DFT results

## Bi$_4$ITe [P$\bar{3}$m1, trigonal]
r2SCAN+rVV10 results
shear modulus: 13 GPa
Young's modulus: 34 GPa

## AlP$_3$Zn [Pnn2, orthorhombic]
DFT-HSE06 results
calculated least direct gap: 1.97 eV